r²SCAN ΔSCF run on a-InGaZnO (In:Ga:Zn = 2:1:2), O atom (neighbours Ga at 2.04 Å (which has 5 O), In at 2.21 Å (6 O), In at 2.27 Å (6 O), In at 2.29 Å (6 O)), defect-free, quenched sample 7 (remark: not checked against measurements; a learned potential made the glass) finished: O 1s core-level binding energy shift relative to the O average in the defect-free film = -0.56 eV
r²SCAN ΔSCF run on amorphous In-Ga-Zn oxide (In:Ga:Zn = 3:1:1), O atom (of a hydroxyl; neighbours Zn at 1.96 Å (which has 4 O), Zn at 2.06 Å (4 O), In at 2.22 Å (6 O); H at 0.984 Å; 0.98 Å from the defect) at interstitial H (charge +1; as a hydroxyl; nearest metals Zn at 2.4 Å, Zn at 2.4 Å, In at 2.7 Å, In at 2.9 Å and Ga at 3.0 Å) (remark: a learned potential made the glass; without the cell's charged background, about 0.2 eV higher per unit of positive charge) finished: O 1s core-level binding energy shift relative to the O average in the defect-free film = 1.54 eV
PBEsol ΔSCF on r²SCAN geometries run on monoclinic Ga2O3, V_{O}-Li_{Ga} complex, charge -2, on the O site with 3 Ga at 1.84 to 1.94 Å and the Ga site with 6 O at 1.94 to 2.07 Å, atom: O with 2 Ga at 1.79 to 1.87 Å and 1 Li at 1.96 Å, 2.0 Å from the defect (remark: such values missed their lab check) finished: O 1s core-level shift relative to the same site in the perfect crystal = -1.48 eV, O 1s BE shift referenced to the mean over O sites in the pristine host = -1.70 eV
PBEsol ΔSCF on r²SCAN+rVV10 geometries run on α-cristobalite-type SiO2(101) with a surface OCH3 concentration of 4.9 × 10¹⁸ m⁻², O atom (in CO; bonded to C) of reacted CO (turned into C2H3O (with CH3 from the slab, on O)), coverage 0.61 per nm² (remark: not checked against measurements; other products may be lower) finished: EB(O 1s) − EB(O 1s, O bonded to C in CO gas) = -6.13 eV
HSE06 ΔSCF on r²SCAN geometries run on a-InGaZnO (In:Ga:Zn = 1:2:1), O atom (neighbours Ga at 1.83 Å (which has 5 O), Ga at 1.89 Å (5 O), Zn at 1.98 Å (4 O); 2.36 Å from the defect) at an O vacancy with one H 2.3 Å away (charge -1; as H on metal; the missing O was bonded to 1 In, 2 Ga and 1 Zn; the metals nearest to the vacant site are Ga at 1.6 Å, In at 1.7 Å, Ga at 2.5 Å, Zn at 2.6 Å and In at 3.7 Å) (remark: not checked against measurements; a learned potential made the glass; metals trap two of the electrons, and in HSE06 such forms are almost never as stable as charge +1; without the cell's charged background, about 0.2 eV higher per unit of positive charge) finished: O 1s core-level binding energy shift relative to the O average in the defect-free film = -0.44 eV
r²SCAN ΔSCF on HSE06 geometries run on ZrO2 on Al2O3 (both amorphous), O atom (bonded to 3 Zr at 1.99 to 2.64 Å; 1.6 Å from the defect's centre; 3.4 Å into the amorphous ZrO2 from the interface) at an O vacancy (charge +2; 4.2 Å into the amorphous ZrO2 from the interface) in a stack (remark: atoms' shifts narrowly missed their lab check; one small model of the interface; includes a wider rearrangement of the stack; atoms move off their sites) finished: O 1s BE shift (reference: mean peak position inside the amorphous ZrO2, defect absent) = -0.03 eV
PBEsol ΔSCF on r²SCAN+rVV10 geometries run on hydroxylated anatase TiO2(001), with 4.7 terminal OH per nm², O atom (in C2H8NOTi; bonded to H and Ti) of the adsorbed product of the step (O)2Ti(NMe2)2* + H2O → (O)2Ti(NMe2)(OH)* + HNMe2 (earlier: Ti(NMe2)4 binds at O-H and loses NMe2 as HNMe2, then the grafted group loses NMe2 as HNMe2 to another O-H), coverage 0.78 per nm² (remark: not checked against measurements; the real surface's full reconstruction is left out; one NMe2 had taken a further hydrogen beforehand, which the equation doesn't show; the product may have lower forms) finished: EB(O 1s) − EB(O 1s of O bonded to 2 H in gas-phase H2O) = -2.36 eV
r²SCAN ΔSCF on r²SCAN+rVV10 geometries run on Pt(111) (clean surface), O atom (in CO; bonded to C) of the adsorbed product of the step Ni(CO)4 → Ni(CO)3* + CO*, coverage 0.94 per nm² (remark: not checked against measurements; the program warned about the relaxation's electronic state; the product may have lower forms) finished: O 1s BE shift (after adding the work function of the surface without adsorbates, reference: O attached to C in Ni(CO)4 vapor) = -4.14 eV, O 1s BE shift, initial-state part (adsorbate-free surface WF added, reference: O bonded to C in gas-phase Ni(CO)4) = -0.79 eV, electronic relaxation part of the work-function-corrected oxygen 1s XPS shift vs. O attached to C in Ni(CO)4 vapour (Φ of the adsorbate-free surface added) = -3.35 eV
LAK ΔSCF on r²SCAN geometries run on a-InGaZnO (In:Ga:Zn = 1:3:2), O atom (neighbours Ga at 1.82 Å (which has 4 O), Zn at 1.90 Å (4 O), In at 2.18 Å (5 O); 3.05 Å from the defect) at an O vacancy (charge 0; the missing O was bonded to 2 Ga and 1 Zn; nearest metals Ga at 1.7 Å, Ga at 1.7 Å, Zn at 2.8 Å, Ga at 3.2 Å and Ga at 3.3 Å) (remark: not checked against measurements; a learned potential made the glass) finished: O 1s core-level binding energy shift relative to the O average in the defect-free film = -0.32 eV
r²SCAN ΔSCF run on amorphous In-Ga-Zn oxide (In:Ga:Zn = 2:1:3), O atom (neighbours Ga at 1.88 Å (which has 4 O), In at 2.18 Å (5 O), In at 2.25 Å (4 O), In at 2.34 Å (5 O); 2.6 Å from the defect) at an O vacancy (charge 0; the missing O was bonded to 3 In; nearest metals In at 1.9 Å, In at 2.0 Å, In at 2.6 Å, Ga at 2.7 Å and Ga at 3.2 Å) (remark: not checked against measurements; a learned potential made the glass) finished: O 1s core-level binding energy shift relative to the O average in the defect-free film = -0.12 eV
PBEsol ΔSCF on HSE06 geometries run on HfO2 on In3GaZn2O8 (both amorphous), O atom (bonded to 1 Ga at 1.94 Å, 2 In at 2.20 to 2.24 Å and 1 Hf at 2.37 Å; 4.3 Å from the defect's centre; 1.1 Å into the amorphous In3GaZn2O8 from the interface) at an O vacancy (charge +2; 0.5 Å into the amorphous In3GaZn2O8 from the interface) in a stack (remark: atoms' shifts narrowly missed their lab check; one small model of the interface; includes a wider rearrangement of the stack) finished: O 1s core-level shift relative to the same atom in the defect-free structure = 0.59 eV, ΔEB^initial(O 1s) vs. the same atom without the defect = 0.46 eV, screening part of the defect-induced O 1s core-level shift (same atom, with vs. without the defect) = 0.13 eV
LAK ΔSCF on r²SCAN geometries run on indium zinc oxide (amorphous, 5 In per 1 Zn), O atom (neighbours In at 2.09 Å (which has 5 O), In at 2.19 Å (5 O), In at 2.25 Å (6 O)), defect-free, quenched sample 5 (remark: not checked against measurements; a learned potential made the glass) finished: O 1s core-level binding energy shift relative to the O average in the defect-free film = -0.35 eV
r²SCAN ΔSCF run on a-InGaZnO (In:Ga:Zn = 1:3:6), O atom (neighbours Ga at 1.89 Å (which has 4 O), Zn at 1.93 Å (4 O), In at 2.07 Å (6 O)), defect-free, quenched sample 5 (remark: not checked against measurements; a learned potential made the glass) finished: O 1s core-level binding energy shift relative to the O average in the defect-free film = 0.12 eV
HSE06 ΔSCF on r²SCAN geometries run on cubic Y2O3, Sc_{Y} center, charge 0, on the Y site with 6 O at 2.28 Å, atom: O with 1 Sc at 2.18 Å and 3 Y at 2.26 to 2.33 Å, 2.2 Å from the defect (remark: such values missed their lab check) finished: O 1s core-level shift relative to the perfect crystal = -0.06 eV
PBEsol ΔSCF on r²SCAN+rVV10 geometries run on Cl/Si0.5Ge0.5(100)-(2×1) with two Cl per dimer, one on each atom, O atom (in Cl2MoO2; bonded to Mo, and to Si of the surface) of reacted MoO2Cl2 (turned into Cl3MoO2 (with Cl from the slab, on Si)), coverage 0.82 per nm² (remark: not checked against measurements; one random arrangement of the alloy; other products may be lower; less sure, as electrons probably drifted into a level that the hole pulls down) finished: EB(O 1s) − EB(O 1s, O bonded to Mo in MoO2Cl2 gas) = -1.74 eV
LAK ΔSCF on r²SCAN geometries run on indium gallium oxide (amorphous, 1 In per 1 Ga), O atom (neighbours Ga at 1.87 Å (which has 4 O), Ga at 1.99 Å (5 O), In at 2.06 Å (4 O); 3.91 Å from the defect) at an O vacancy (charge 0; the missing O was bonded to 3 Ga; nearest metals Ga at 1.4 Å, Ga at 1.9 Å, Ga at 2.3 Å, In at 3.4 Å and Ga at 3.7 Å) (remark: not checked against measurements; a learned potential made the glass) finished: O 1s core-level binding energy shift relative to the O average in the defect-free film = -0.28 eV
LAK ΔSCF on r²SCAN geometries run on amorphous Ga-Zn oxide (Ga:Zn = 1:2), O atom (of a hydroxyl; neighbours Zn at 1.88 Å (which has 4 O), Zn at 1.90 Å (3 O); H at 0.973 Å; 0.97 Å from the defect) at interstitial H (charge -1; as a hydroxyl; nearest metals Zn at 2.4 Å, Zn at 2.4 Å, Ga at 2.5 Å, Zn at 2.9 Å and Zn at 3.1 Å) (remark: a learned potential made the glass; metals trap two of the electrons, and in HSE06 such forms are almost never as stable as charge +1; includes a lasting rearrangement of the glass; without the cell's charged background, about 0.2 eV higher per unit of positive charge) finished: O 1s core-level binding energy shift relative to the O average in the defect-free film = 0.80 eV
r²SCAN ΔSCF on HSE06 geometries run on SiO2 on Si(111), O atom (bonded to 2 Si at 1.62 to 1.65 Å with an angle of 137°; 3.8 Å from the defect's centre; 0.5 Å into the amorphous SiO2 from the interface) at a Si dangling bond (backed by three Si, a centre of the Pb family) (charge +1; 1.5 Å into the Si from the interface) in a stack (remark: atoms' shifts narrowly missed their lab check; one small model of the interface; a final state kept from drawing electrons into an empty level) finished: O 1s core-level shift relative to the same atom in the defect-free structure = 0.30 eV
r²SCAN ΔSCF on r²SCAN+rVV10 geometries run on 0.5 ML O(3-fold hollow)/Mo(110)-(2×1), O atom (in C11H19O2; bonded to C, and to 2 Mo of the surface; one of 2 alike) of reacted 2,2,6,6-tetramethyl-3,5-heptanedione (enol) (split into C11H19O2 (on Mo) and H (on O)), coverage 0.55 per nm² (remark: not checked against measurements; other products may be lower) finished: core-level O 1s binding-energy shift (relative to O bonded to C in gaseous Hthd, after adding the adsorbate-free surface's work function) = 0.31 eV, initial-state part of the O 1s shift (relative to O bonded to C in gaseous Hthd, after adding the adsorbate-free surface's work function) = 3.04 eV, final-state (screening) part of the O 1s shift (relative to O bonded to C in gaseous Hthd, after adding the adsorbate-free surface's work function) = -2.73 eV
PBEsol ΔSCF on HSE06 geometries run on Al2O3 on InGaZn4O7 (both amorphous), O atom (bonded to 3 In at 2.07 to 2.15 Å; 2.4 Å from the defect's centre; 2.6 Å into the amorphous InGaZn4O7 from the interface) at an O vacancy (charge 0; 1.4 Å into the amorphous InGaZn4O7 from the interface) in a stack (remark: atoms' shifts narrowly missed their lab check; one small model of the interface) finished: O 1s core-level shift relative to the same atom in the defect-free structure = 0.13 eV, ΔEB^initial(O 1s) vs. the same atom without the defect = 0.24 eV, screening part of the defect-induced O 1s core-level shift (same atom, with vs. without the defect) = -0.11 eV
RPBE ΔSCF on r²SCAN+rVV10 geometries run on Cu(111) (clean surface), O atom (bonded to C and Hf, and to Cu of the surface; one of 2 alike) of intact adsorbed Hf(OtBu)4, coverage 0.67 per nm² (remark: not checked against measurements) finished: core-level O 1s binding-energy shift (relative to O bonded to C and Hf in gaseous Hf(OtBu)4, after adding the adsorbate-free surface's work function) = -0.80 eV
HSE06 ΔSCF run on amorphous SiO2 on amorphous InGaZnO4 (model 2), O atom (bonded to 2 Ga at 1.84 to 1.86 Å and 1 Zn at 2.06 Å; 2.6 Å from the defect's centre; 3.3 Å into the amorphous InGaZnO4 from the interface) at an O vacancy with 2 N in place of 2 O beside it (charge +5; spin moment 1 μB; 4.0 Å into the amorphous InGaZnO4 from the interface) in a stack (remark: atoms' shifts narrowly missed their lab check; one small model of the interface; the mean of any spin-split line; includes a wider rearrangement of the stack; an unsure alignment; atoms move off their sites; the defect has rebonded away from its first site) finished: O 1s core-level shift relative to the same atom in the defect-free structure = 1.84 eV
PBEsol ΔSCF on r²SCAN+rVV10 geometries run on bare hexagonal La2O3(0001), surface O atom (bonded to O and 4 La; 2.1 Å below the adsorbate-free surface's top heavy atom) beside reacted SF6 (split into F4S (on La) and 2 × F (on La)), coverage 0.83 per nm² (remark: its lab check passed, but had no case like this; the substrate's O line converged slowly; other products may be lower; a little less sure, as it converged slowly) finished: O 1s chemical shift referenced to the substrate's own O 1s line = 2.93 eV
LAK ΔSCF on r²SCAN geometries run on TiN(001)/a-ZrO2/TiN(001) stack with 5.2 extra O atoms per nm², O atom (bonded to 3 Zr at 2.07 to 2.23 Å; 0.6 Å from the defect's centre; 4.5 Å into the amorphous ZrO2 from the electrode's outer plane) at an O vacancy (3.9 Å into the amorphous ZrO2 from the electrode's outer plane) in a stack (remark: atoms' shifts narrowly missed their lab check; one small model of the interface; includes a wider rearrangement of the stack; atoms move off their sites; the defect has rebonded away from its first site) finished: O 1s core-level shift relative to the same atom in the defect-free structure = 0.42 eV